With PET-MAD-S 1.6 (machine-learned potential), we obtain for cubic Cu₃SbS₄ (space group #215) a polycrystalline longitudinal sound velocity of 2.714 km/s, a transverse sound velocity vt of the polycrystalline aggregate of 1.634 km/s and a Debye temperature from elastic constants of 195.1 K.

With HSE06, we obtain for orthorhombic NiPd₃ (space group #65) a polycrystalline longitudinal sound velocity of 4.860 km/s, a transverse sound velocity vt of the polycrystalline aggregate of 2.509 km/s and a Debye temperature from elastic constants of 344.1 K.

With PBEsol, we obtain for orthorhombic Co₃Cu₃Sn₂ (space group #47) a polycrystalline longitudinal sound velocity of 5.008 km/s, a transverse sound velocity vt of the polycrystalline aggregate of 2.430 km/s and a Debye temperature from elastic constants of 347.0 K.

With PBEsol, we obtain for CrAlF6 (space group R-3) a polycrystalline longitudinal sound velocity of 5.515 km/s, a transverse sound velocity vt of the polycrystalline aggregate of 3.803 km/s and a Debye temperature from elastic constants of 548.7 K.

With r2SCAN, we obtain for Ti6Tl2O (space group Fm-3m) a polycrystalline longitudinal sound velocity of 5.098 km/s, a transverse sound velocity vt of the polycrystalline aggregate of 2.614 km/s and a Debye temperature from elastic constants of 344.1 K.

Calculations on Hf4GaS8 (space group F-43m) (on the lattice of Ti4GaS8) with PET-OMat-S (machine-learned potential) yield a polycrystalline longitudinal sound velocity of 4.539 km/s, a transverse sound velocity vt of the polycrystalline aggregate of 2.092 km/s and a Debye temperature from elastic constants of 261.4 K.

Calculations on cubic LiVPtZn (space group #216) with PBEsol yield a polycrystalline longitudinal sound velocity of 5.017 km/s, a transverse sound velocity vt of the polycrystalline aggregate of 2.665 km/s and a Debye temperature from elastic constants of 375.9 K.

Calculations on cubic MoCo₄Pt (space group #216) with LDA yield a polycrystalline longitudinal sound velocity of 6.191 km/s, a transverse sound velocity vt of the polycrystalline aggregate of 3.327 km/s and a Debye temperature from elastic constants of 493.2 K.

Calculations on L21 TiFe₂Ge with PET-OMat-S (machine-learned potential) yield a polycrystalline longitudinal sound velocity of 6.849 km/s, a transverse sound velocity vt of the polycrystalline aggregate of 3.975 km/s and a Debye temperature from elastic constants of 572.3 K.

With PET-OMAD-S (machine-learned potential), we obtain for cubic LiNbIrIn (space group #216) a polycrystalline longitudinal sound velocity of 4.726 km/s, a transverse sound velocity vt of the polycrystalline aggregate of 2.368 km/s and a Debye temperature from elastic constants of 316.1 K.

Calculations on orthorhombic Zn₅MnPt₆ (space group #71) with r2SCAN (remark: not the ground state) yield a polycrystalline longitudinal sound velocity of 4.381 km/s, a transverse sound velocity vt of the polycrystalline aggregate of 2.184 km/s and a Debye temperature from elastic constants of 300.8 K.

Calculations on CaIn3 (space group Pm-3m) (on the lattice of CaPb3) with MACE-MPA-0 (machine-learned potential) yield a polycrystalline longitudinal sound velocity of 2.555 km/s, a transverse sound velocity vt of the polycrystalline aggregate of 1.488 km/s and a Debye temperature from elastic constants of 157.6 K.

With r2SCAN+rVV10, we obtain for rhombohedral Ca₂Co₃Au (space group #166) a polycrystalline longitudinal sound velocity of 4.364 km/s, a transverse sound velocity vt of the polycrystalline aggregate of 2.389 km/s and a Debye temperature from elastic constants of 309.2 K.

Calculations on orthorhombic VFe₂Pd₆ (space group #69) with PBEsol (remark: doubtful) yield a polycrystalline longitudinal sound velocity of 5.315 km/s, a transverse sound velocity vt of the polycrystalline aggregate of 2.753 km/s and a Debye temperature from elastic constants of 383.2 K.

Calculations on cubic Nb₄CuTe₈ (space group #216) with PET-OMat-S (machine-learned potential) yield a polycrystalline longitudinal sound velocity of 3.352 km/s, a transverse sound velocity vt of the polycrystalline aggregate of 1.434 km/s and a Debye temperature from elastic constants of 161.6 K.

Calculations on ZnPo (space group F-43m) with LDA yield a polycrystalline longitudinal sound velocity of 2.927 km/s, a transverse sound velocity vt of the polycrystalline aggregate of 1.438 km/s and a Debye temperature from elastic constants of 153.1 K.